First-principles data

crystal, symmetry, theory, result
Sr2RuSbO6, P21/c, DFT (r2SCAN), volume 12.7 Å³/atom
NbPo2, R3m, r2SCAN+rVV10, volume 30.2 Å³/atom
MnZr2, P-3m1, DFT (r2SCAN), field gradient Vzz (Zr) 0.42 ×10²¹ V/m²; field gradient's asymmetry (Zr) 0.00; quadrupole coupling size (Zr) 1.80 MHz; highest NQR line (Zr) 0.539 MHz; field gradient Vzz (Mn) 3.18 ×10²¹ V/m²; field gradient's asymmetry (Mn) 0.00
Al4Au2Pd3, C2/m, DFT (r2SCAN), theoretical band gap with spin-orbit coupling 0.00 eV